{"compound": "CaPdAgSi2(100) surface", "space_group": "I-4m2, tetragonal", "system": "10.5 Å thick layer", "method": "HSEsol", "workfunction [eV]": 4.2}
{"compound": "MoMnIrSi(110) surface", "space_group": "F-43m, cubic", "system": "4.2 Å thick layer", "method": "GGA-PBEsol", "remark": "doubtful", "workfunction [eV]": 4.7}
{"compound": "InSb2Te4", "space_group": "R-3m", "system": "sheet, 2 layers", "method": "MS-PBEl", "workfunction [eV]": 4.5}
{"compound": "Sc2FeCo3", "system": "(10-10) thin film, thickness: approx. 8 Å, indexing: ordered cell", "method": "AM05", "workfunction [eV]": 2.9}
{"compound": "Rb(001) surface", "space_group": "I4/mmm, tetragonal", "system": "21.3 Å thick layer", "method": "r2SCAN meta-GGA", "workfunction [eV]": 2.1, "experimental value": "Rb (Im-3m): work function = 2.1 eV (photoelectric)"}
{"compound": "Hf2Ta3VC6(100) surface", "space_group": "C2/m, monoclinic", "system": "4.7 Å thick layer", "method": "r²SCAN+SOC", "workfunction [eV]": 3.7}
{"compound": "MnAlB(010) surface", "space_group": "C2/m, monoclinic", "system": "8.7 Å thick layer", "method": "r2SCAN meta-GGA", "workfunction [eV]": 4.6}
{"compound": "Ti8Nb(110) surface", "space_group": "I4/mmm, tetragonal", "system": "6.1 Å thick layer", "method": "vdW-DF3-opt1", "workfunction [eV]": 4.2}
{"compound": "Pt2Pd3Zn2", "system": "(100) film, about 13 Å thick (on the ordered crystal's own axes), with Cu for the outermost Pd", "method": "HSE06 hybrid DFT", "workfunction [eV]": 4.6}
{"compound": "MnCoPtAl(110) surface", "space_group": "F-43m, cubic", "system": "4.2 Å thick layer", "method": "GAM", "workfunction [eV]": 4.4}
{"compound": "VTlF2", "space_group": "R-3m", "system": "(11-20) surface, 6.5 Å film", "method": "r2SCAN meta-GGA", "workfunction [eV]": 3.0}
{"compound": "PtPd8As2(110) surface", "space_group": "C2/m, monoclinic", "system": "7.7 Å thick layer", "method": "DFT-LDA", "workfunction [eV]": 4.9}
{"compound": "RhNi2Te6(11-20) surface", "space_group": "P-31m, trigonal", "system": "6.7 Å thick layer", "method": "optPBE-vdW", "workfunction [eV]": 5.1}
{"compound": "SrAg5In(100) surface", "space_group": "I-4m2, tetragonal", "system": "7.2 Å thick layer", "method": "vdW-DF-C09", "workfunction [eV]": 3.9}
{"compound": "SrAg2Zn(11-20) surface", "space_group": "R-3m, rhombohedral", "system": "4.5 Å thick layer", "method": "r2SCAN meta-GGA", "workfunction [eV]": 3.5}
{"compound": "Pt3Au", "space_group": "Pmmm", "system": "(110) surface, 4.6 Å film", "method": "HSE06 hybrid DFT", "workfunction [eV]": 5.6}